Simulation summary

When silver sulfide [P212121, No. 19] is calculated with DFT (r2SCAN), the imaginary part of the dielectric constant due to interband transitions at 0.5 eV is 4.4, the imaginary part of the dielectric constant due to interband transitions at 0.75 eV is 3.3, the imaginary part of the dielectric constant due to interband transitions at 1 eV is 3.1, the imaginary part of the dielectric constant due to interband transitions at 1.25 eV is 3.2, the imaginary part of the dielectric constant due to interband transitions at 1.5 eV is 3.2 and the imaginary part of the dielectric constant due to interband transitions at 2 eV is 4.5.
When ScMnNiP2 [I-4m2, No. 119] is calculated with DFT (r2SCAN), the imaginary part of the dielectric constant due to interband transitions at 3 eV is 14 and the imaginary part of the dielectric constant due to interband transitions at 5 eV is 8.3.
We ran DFT (r2SCAN) on Y4Ni11In20 [C2/m, No. 12] and found that its imaginary part of the dielectric constant due to interband transitions at 3 eV is 18 and its imaginary part of the dielectric constant due to interband transitions at 5 eV is 8.5.
When Ni8Al2P [Immm] is calculated with DFT (r2SCAN), the imaginary part of the dielectric constant due to interband transitions at 0.5 eV is 86, the imaginary part of the dielectric constant due to interband transitions at 0.75 eV is 53, the imaginary part of the dielectric constant due to interband transitions at 1 eV is 44, the imaginary part of the dielectric constant due to interband transitions at 1.25 eV is 35, the imaginary part of the dielectric constant due to interband transitions at 1.5 eV is 28 and the imaginary part of the dielectric constant due to interband transitions at 2 eV is 16.
When BaGa3Al4 [P4/mmm, No. 123] is calculated with DFT (r2SCAN), the imaginary part of the dielectric constant due to interband transitions at 0.5 eV is 33, the imaginary part of the dielectric constant due to interband transitions at 0.75 eV is 33, the imaginary part of the dielectric constant due to interband transitions at 1 eV is 39, the imaginary part of the dielectric constant due to interband transitions at 1.25 eV is 50, the imaginary part of the dielectric constant due to interband transitions at 1.5 eV is 40 and the imaginary part of the dielectric constant due to interband transitions at 2 eV is 25.
When La2RhCu3As4 [P-4m2] is calculated with DFT (r2SCAN), the imaginary part of the dielectric constant due to interband transitions at 3 eV is 12 and the imaginary part of the dielectric constant due to interband transitions at 5 eV is 8.3.
We ran DFT (r2SCAN) on MgPt6Al8 [R-3, No. 148] and found that its imaginary part of the dielectric constant due to interband transitions at 0.5 eV is 31, its imaginary part of the dielectric constant due to interband transitions at 0.75 eV is 14, its imaginary part of the dielectric constant due to interband transitions at 1 eV is 11, its imaginary part of the dielectric constant due to interband transitions at 1.25 eV is 14, its imaginary part of the dielectric constant due to interband transitions at 1.5 eV is 14 and its imaginary part of the dielectric constant due to interband transitions at 2 eV is 9.4.
We ran DFT (r2SCAN) on Mg2Pd3Cu [P4/mmm, No. 123] and found that its imaginary part of the dielectric constant due to interband transitions at 0.5 eV is 66, its imaginary part of the dielectric constant due to interband transitions at 0.75 eV is 50, its imaginary part of the dielectric constant due to interband transitions at 1 eV is 30, its imaginary part of the dielectric constant due to interband transitions at 1.25 eV is 22, its imaginary part of the dielectric constant due to interband transitions at 1.5 eV is 19 and its imaginary part of the dielectric constant due to interband transitions at 2 eV is 13.
We ran DFT (r2SCAN) on Ir2AuZn8 [Cmmm] and found that its imaginary part of the dielectric constant due to interband transitions at 3 eV is 14 and its imaginary part of the dielectric constant due to interband transitions at 5 eV is 7.2.
We ran DFT (r2SCAN) on Y3RhPt2In3 [P-62m, No. 189] and found that its imaginary part of the dielectric constant due to interband transitions at 0.5 eV is 53, its imaginary part of the dielectric constant due to interband transitions at 0.75 eV is 37, its imaginary part of the dielectric constant due to interband transitions at 1 eV is 27, its imaginary part of the dielectric constant due to interband transitions at 1.25 eV is 22, its imaginary part of the dielectric constant due to interband transitions at 1.5 eV is 14 and its imaginary part of the dielectric constant due to interband transitions at 2 eV is 15.
We ran DFT (r2SCAN) on YOsGeSi [P21/m] and found that its imaginary part of the dielectric constant due to interband transitions at 0.5 eV is 23, its imaginary part of the dielectric constant due to interband transitions at 0.75 eV is 15, its imaginary part of the dielectric constant due to interband transitions at 1 eV is 17, its imaginary part of the dielectric constant due to interband transitions at 1.25 eV is 14, its imaginary part of the dielectric constant due to interband transitions at 1.5 eV is 13 and its imaginary part of the dielectric constant due to interband transitions at 2 eV is 13.
We ran DFT (r2SCAN) on Fe3Co3Si2 [Pmmm] and found that its imaginary part of the dielectric constant due to interband transitions at 3 eV is 16 and its imaginary part of the dielectric constant due to interband transitions at 5 eV is 7.8.
When Ni6IrPd [P4/mmm, No. 123] is calculated with DFT (r2SCAN), the imaginary part of the dielectric constant due to interband transitions at 0.5 eV is 108, the imaginary part of the dielectric constant due to interband transitions at 0.75 eV is 58, the imaginary part of the dielectric constant due to interband transitions at 1 eV is 44, the imaginary part of the dielectric constant due to interband transitions at 1.25 eV is 39, the imaginary part of the dielectric constant due to interband transitions at 1.5 eV is 32 and the imaginary part of the dielectric constant due to interband transitions at 2 eV is 26.
When La2Ni3IrGa4 [P-4m2, No. 115] is calculated with DFT (r2SCAN), the imaginary part of the dielectric constant due to interband transitions at 3 eV is 10 and the imaginary part of the dielectric constant due to interband transitions at 5 eV is 7.0.
We ran DFT (r2SCAN) on Mg2Ni7Al12 [P-6, No. 174] and found that its imaginary part of the dielectric constant due to interband transitions at 3 eV is 18 and its imaginary part of the dielectric constant due to interband transitions at 5 eV is 9.3.
We ran DFT (r2SCAN) on Sc3Zr3CuTe2 [P-62m, No. 189] and found that its imaginary part of the dielectric constant due to interband transitions at 0.5 eV is 41, its imaginary part of the dielectric constant due to interband transitions at 0.75 eV is 36, its imaginary part of the dielectric constant due to interband transitions at 1 eV is 25, its imaginary part of the dielectric constant due to interband transitions at 1.25 eV is 23, its imaginary part of the dielectric constant due to interband transitions at 1.5 eV is 20 and its imaginary part of the dielectric constant due to interband transitions at 2 eV is 16.
We ran DFT (r2SCAN) on RhPd2Cu5 [I4/mmm, No. 139] and found that its imaginary part of the dielectric constant due to interband transitions at 0.5 eV is 89, its imaginary part of the dielectric constant due to interband transitions at 0.75 eV is 53, its imaginary part of the dielectric constant due to interband transitions at 1 eV is 39, its imaginary part of the dielectric constant due to interband transitions at 1.25 eV is 30, its imaginary part of the dielectric constant due to interband transitions at 1.5 eV is 33 and its imaginary part of the dielectric constant due to interband transitions at 2 eV is 21.
When YPdPtAu [Pmmm, No. 47] is calculated with DFT (r2SCAN), the imaginary part of the dielectric constant due to interband transitions at 0.5 eV is 8.2, the imaginary part of the dielectric constant due to interband transitions at 0.75 eV is 17, the imaginary part of the dielectric constant due to interband transitions at 1 eV is 25, the imaginary part of the dielectric constant due to interband transitions at 1.25 eV is 29, the imaginary part of the dielectric constant due to interband transitions at 1.5 eV is 36 and the imaginary part of the dielectric constant due to interband transitions at 2 eV is 28.
When Hf4CuIn [P4/mmm] is calculated with DFT (r2SCAN), the imaginary part of the dielectric constant due to interband transitions at 3 eV is 15 and the imaginary part of the dielectric constant due to interband transitions at 5 eV is 9.9.
We ran r2SCAN+U on Ag3Mn4ZrO12 [Im-3, No. 204] and found that its imaginary part of the dielectric constant due to interband transitions at 0.5 eV is 16, its imaginary part of the dielectric constant due to interband transitions at 0.75 eV is 17, its imaginary part of the dielectric constant due to interband transitions at 1 eV is 6.6, its imaginary part of the dielectric constant due to interband transitions at 1.25 eV is 2.8, its imaginary part of the dielectric constant due to interband transitions at 1.5 eV is 2.3 and its imaginary part of the dielectric constant due to interband transitions at 2 eV is 6.2.
We ran DFT (r2SCAN) on MgPd2Al3 [P6/mmm, No. 191] and found that its imaginary part of the dielectric constant due to interband transitions at 0.5 eV is 75, its imaginary part of the dielectric constant due to interband transitions at 0.75 eV is 55, its imaginary part of the dielectric constant due to interband transitions at 1 eV is 52, its imaginary part of the dielectric constant due to interband transitions at 1.25 eV is 44, its imaginary part of the dielectric constant due to interband transitions at 1.5 eV is 38 and its imaginary part of the dielectric constant due to interband transitions at 2 eV is 16.
We ran DFT (r2SCAN) on TiRh5Ga2 [I4/mmm, No. 139] and found that its imaginary part of the dielectric constant due to interband transitions at 3 eV is 21 and its imaginary part of the dielectric constant due to interband transitions at 5 eV is 6.1.
We ran DFT (r2SCAN) on Y6Pt2Sn [Immm] and found that its imaginary part of the dielectric constant due to interband transitions at 3 eV is 10 and its imaginary part of the dielectric constant due to interband transitions at 5 eV is 7.6.
We ran DFT (r2SCAN) on Mg4ZnGa [R-3m, No. 166] and found that its imaginary part of the dielectric constant due to interband transitions at 3 eV is 11 and its imaginary part of the dielectric constant due to interband transitions at 5 eV is 2.4.